Computed values

- SrLi2Y3S6 [C2/m]: PBEsol ΔH_f -1.99 eV atom⁻¹